Compound; Space group; System; Theory; Remark; Result
amorphous SiO2 with 1.4 free OH groups per nm²; -; one impact of a neutral 25 eV H atom, incidence along the surface normal, lateral distance 0.34 Å to the O atom 0.6 Å below the top and 1.46 Å to the Si atom 1.2 Å below the top, slab temperature 0 K; r2SCAN molecular dynamics; "not checked against measurements; the slab is thin for this impact; one trajectory, not a mean; a learned potential made the glass"; number of the slab's bonds left broken 0.00
cubic SrTiO3 (Pm-3m) with Hf at 3.7% of the Ti positions and a dopant density of 6.2 × 10²⁰ /cm³; -; neutral dopants in a periodic supercell, undoped r2SCAN lattice parameters, without SOC; TASK on r2SCAN geometries; "not checked against measurements; forms that distort the whole host were lower"; calculated gap between the doped cell's filled and empty bands (at the sampled k-points) 2.738 eV
amorphous In-Ga-Zn oxide (In:Ga:Zn = 1:1:2); -; "O atom (bonded to 2 In and 2 Zn; 3.13 Å from the defect) at an O vacancy (charge 0; the missing O was bonded to 1 Ga and 3 Zn; nearest metals Ga at 1.4 Å, Zn at 1.7 Å, Zn at 1.7 Å, Zn at 2.3 Å and Zn at 3.3 Å)"; HSE06 on r2SCAN geometries; "such values missed their lab check; a learned potential made the glass"; quadrupole coupling C_Q of ¹⁷O 1.83 MHz
clean amorphous HfO2 after replacing O with 2 Br at 0.8 nm⁻²; -; recoil ejection of HfBr from the surface, whole HfBr group kicked away from the surface along its normal, ligands shared with neighbours included, 5 Hf-O and 1 Br-Hf surface bonds, Hf 1.65 Å below the topmost atom, 1.19 nm² slab cell at 0 K; r2SCAN; "not checked against measurements; a learned potential made the glass"; frozen-atom removal energy (to take neutral HfBr far away with every atom frozen) 20.48 eV
pristine bixbyite Sc2O3(111) surface; -; reaction Sc(CF3COO)* + CF3COOH(g) → Sc(CF3COO)2* + H* (on O) at a top Sc atom (originally bonded to 5 O), surface unit cell of 1.67 nm²; rev-vdW-DF2//r2SCAN+rVV10; "not checked against measurements; a state may be metastable"; reaction energy of the ligand's uptake -1.27 eV
reaction of GeCl4 with CH3SH to form GeCl3SCH3 and HCl in the gas phase; -; -; transition-state theory with Eckart tunneling on CCSD(T)//ωB97X-D3(BJ); "the same calculation in ωB97M-V missed its lab check on rates; its basis overbinds saddles with such heavy atoms, so the barrier is probably too low"; "log10 of the rate constant in cm³ molecule⁻¹ s⁻¹ (100 °C, high-pressure limit) -29.0; log10 of the rate constant in cm³ molecule⁻¹ s⁻¹ (200 °C, high-pressure limit) -25.8; log10 of the rate constant in cm³ molecule⁻¹ s⁻¹ (300 °C, high-pressure limit) -23.8; log10 of the rate constant in cm³ molecule⁻¹ s⁻¹ (400 °C, high-pressure limit) -22.3"
gaseous InCpCl2; -; name: dichloro(cyclopentadienyl)indium; binary-encounter-Bethe (BEB) theory on G0W0 levels//ωB97X-D3(BJ); not checked against measurements; "electron-impact ionization rate coefficient (Maxwellian electrons, kT = 2 eV) 6.6e-16 m³/s; electron-impact ionization rate coefficient (Maxwellian electrons, kT = 3 eV) 5.2e-15 m³/s; electron-impact ionization rate coefficient (Maxwellian electrons, kT = 5 eV) 3.2e-14 m³/s; electron-impact ionization rate coefficient (Maxwellian electrons, kT = 10 eV) 1.6e-13 m³/s"
CoCp2 adsorbed on Si(100)-(2×1), with one NH2 and one H on each dimer, and every NH2 on the same side of the row; -; associative (non-dissociative) adsorption at 0.85 nm⁻²; rev-vdW-DF2//r2SCAN+rVV10; not checked against measurements; adsorption energy (negative if bound) -0.58 eV
B_Ru substitutional defect in amorphous Ru70Ta30; -; averaged over the different sites; PBEsol on r2SCAN geometries; "the same calculation in r2SCAN missed its lab check; a learned potential made the glass; some hops differ from the host atom's; sites were chosen for an easy hop of the host's atom"; activation energy of the vacancy hop relative to Ru's own (barrier difference less binding) -0.36 eV
gas-phase dissociation MnCp(CO)2(N2) → MnCp(CO)(N2) + CO; -; -; B2GP-PLYP-D3(BJ)//ωB97X-D3(BJ); "not checked against measurements; the double hybrid and the other functionals disagree; a ground state's spin is unsure; spin-contaminated"; bond dissociation energy at 0 K 3.09 eV
wurtzite AlN; P63mc; Ga on Al's site next to Mg on Al's site, charge 0, spin 1/2, about Cs symmetry, nucleus: Al with 4 N at 1.88 to 1.89 Å, 2.89 Å from the atom with the most spin; PBEsol on HSE06 geometries; the isotropic part lacks core polarization; "isotropic ²⁷Al hyperfine coupling a 0.77 MHz; axial ²⁷Al hyperfine coupling b (A∥ = a + 2b) 0.32 MHz"
clean Si0.5Ge0.5(001)-2×1, strained to the lattice of Si (−2.0%); -; "reaction Si2H6(g) → Si2H5* + H* (dissociative adsorption; Si2H5 goes to the Ge atom and H to the Si atom) at the two atoms of one dimer (bare Si and bare Ge), 2.36 nm² cell"; HSE06-D3(BJ)//r2SCAN+rVV10; "not checked against measurements; one random arrangement of the alloy"; "adsorption energy before reaction (negative if bound) -0.79 eV; reaction energy (from the separated reactants to the product) -2.33 eV"